Simulation summary

| Formula | Symmetry | experimental value | Theory | Calculated VBM–CBM gap [eV] |
|---|---|---|---|---|
| NiPd13Cu18 | Fm-3m | - | DFT-r2SCAN | 0.0 |
| CaAgCu2Co2Ge2O12 | Pnnn | - | DFT-r2SCAN | 0.1 |
| NaBaAlTeO6 | F-43m | - | DFT-HSE06 | 2.6 |
| Li5CoO4 | Aea2 | - | r²SCAN+U | 1.8 |
| In3C2 | Pmmm | - | DFT-r2SCAN | 0.0 |
| FeSc2TaS6 | Imma | - | r²SCAN+rVV10 | 0.0 |
| CaAl2TaS6 | P-1 | - | r²SCAN+rVV10 | 0.3 |
| Mg3P2 | P42/nmc | Mg3P2 (Ia-3): band gap = 1.6 eV (approximate value) | r²SCAN+rVV10 | 1.8 |
| Cd2(SeO3)(SeO4) | Cm | - | r²SCANh | 3.4 |
| LaBiO4 | C2/c | - | DFT-HSE06 | 2.5 |
| Cs2ZnMn2TeF6 | C2221 | - | DFT-r2SCAN | 2.5 |
| PbPtO2 | Imma | - | DFT-r2SCAN | 0.4 |